Simulation summary

Ca4ScTe8Y3 (R-3m, No. 166)
functional: r2SCAN+rVV10
electric field gradient Vzz at Y: -0.48 ×10²¹ V/m²
electric field gradient asymmetry η at the yttrium nucleus: 0.41
electric field gradient Vzz at Sc: -0.39 ×10²¹ V/m²
electric field gradient asymmetry η at the scandium nucleus: 0.00
magnitude of CQ(Sc): 2.05 MHz
highest-frequency Sc NQR line: 0.440 MHz

Ag2GaIn8 (C2/m, No. 12)
functional: DFT (r2SCAN)
electric field gradient Vzz at Ag: 3.82 ×10²¹ V/m²
electric field gradient asymmetry η at the silver nucleus: 0.32
electric field gradient Vzz at Ga: 4.09 ×10²¹ V/m²
electric field gradient asymmetry η at the gallium nucleus: 0.36
magnitude of CQ(Ga): 16.9 MHz
highest-frequency Ga NQR line: 8.63 MHz

TiTa2Si6 (C222)
functional: DFT (r2SCAN)
electric field gradient Vzz at Ti: 1.57 ×10²¹ V/m²
electric field gradient asymmetry η at the titanium nucleus: 0.95
magnitude of CQ(Ti): 9.39 MHz
highest-frequency Ti NQR line: 1.81 MHz
electric field gradient Vzz at Ta: 5.02 ×10²¹ V/m²
electric field gradient asymmetry η at the tantalum nucleus: 0.63

AuCs4CuP2 (C2/m, No. 12)
functional: r2SCAN+rVV10
electric field gradient Vzz at Cs: -7.72 ×10²¹ V/m²
electric field gradient asymmetry η at the cesium nucleus: 0.30
magnitude of CQ(Cs): 0.640 MHz
highest-frequency Cs NQR line: 0.136 MHz
electric field gradient Vzz at Cu: -10.4 ×10²¹ V/m²
electric field gradient asymmetry η at the copper nucleus: 0.14

Br7Cs4In (C2, No. 5)
functional: r2SCAN+rVV10
electric field gradient Vzz at In: 9.47 ×10²¹ V/m²
electric field gradient asymmetry η at the indium nucleus: 0.56
magnitude of CQ(In): 177 MHz
highest-frequency In NQR line: 28.7 MHz

LaBeTiN3 (P21/m)
functional: DFT (r2SCAN)
electric field gradient Vzz at La: -19.9 ×10²¹ V/m²
electric field gradient asymmetry η at the lanthanum nucleus: 0.17
magnitude of CQ(La): 99.1 MHz
highest-frequency La NQR line: 21.2 MHz
electric field gradient Vzz at Be: -0.168 ×10²¹ V/m²
electric field gradient asymmetry η at the beryllium nucleus: 0.73

YIn (Cmcm)
functional: DFT (r2SCAN)
electric field gradient Vzz at Y: 1.64 ×10²¹ V/m²
electric field gradient asymmetry η at the yttrium nucleus: 0.15
electric field gradient Vzz at In: -6.23 ×10²¹ V/m²
electric field gradient asymmetry η at the indium nucleus: 0.89
magnitude of CQ(In): 116 MHz
highest-frequency In NQR line: 18.1 MHz

CaNiP2Rh (I4/mmm, No. 139)
functional: DFT (r2SCAN)
electric field gradient Vzz at Ca: -0.63 ×10²¹ V/m²
electric field gradient asymmetry η at the calcium nucleus: 0.00
magnitude of CQ(Ca): 0.618 MHz
highest-frequency Ca NQR line: 0.133 MHz
electric field gradient Vzz at Ni: -1.76 ×10²¹ V/m²
electric field gradient asymmetry η at the nickel nucleus: 0.00

CoO4Rb3 (Imm2, No. 44)
functional: r2SCAN+U
electric field gradient Vzz at Co: -1.87 ×10²¹ V/m²
electric field gradient asymmetry η at the cobalt nucleus: 0.51
magnitude of CQ(Co): 19.0 MHz
highest-frequency Co NQR line: 3.95 MHz

CaGeMg3N4 (I41/a, No. 88)
functional: DFT (r2SCAN)
electric field gradient Vzz at Ca: 2.44 ×10²¹ V/m²
electric field gradient asymmetry η at the calcium nucleus: 0.51
magnitude of CQ(Ca): 2.40 MHz
highest-frequency Ca NQR line: 0.502 MHz
electric field gradient Vzz at Ge: 3.68 ×10²¹ V/m²
electric field gradient asymmetry η at the germanium nucleus: 0.71

CaCu(SeO3)2 (calcium copper selenite) (C2/c, No. 15)
functional: r2SCAN+U
electric field gradient Vzz at Ca: -0.59 ×10²¹ V/m²
electric field gradient asymmetry η at the calcium nucleus: 0.85
magnitude of CQ(Ca): 0.579 MHz
highest-frequency Ca NQR line: 0.114 MHz
electric field gradient Vzz at Cu: -8.63 ×10²¹ V/m²
electric field gradient asymmetry η at the copper nucleus: 0.09

Sr2IrCuAl4 (Amm2)
functional: DFT (r2SCAN)
electric field gradient Vzz at Cu: -1.83 ×10²¹ V/m²
electric field gradient asymmetry η at the copper nucleus: 0.63
magnitude of CQ(Cu): 9.73 MHz
highest-frequency Cu NQR line: 5.18 MHz